Calculated properties

Crystal & System & Functional & Remark & Shortest Ag-Ag distance in the cluster [Å] & Closest contact with a surface O atom [Å] & qB(cluster) [e] & ms of the cluster (Hirshfeld, net) [μB] & Adhesion energy relative to the free cluster frozen in its supported geometry (positive = bound) [eV] \\
\hline
Ag_2/RuO2(110) (clean surface) & most stable isomer lying flat on the surface & DFT (PBEsol) & the slab's magnetism may be an artefact & 2.56 & 2.16 & 0.52 & 0.0 & 2.47 \\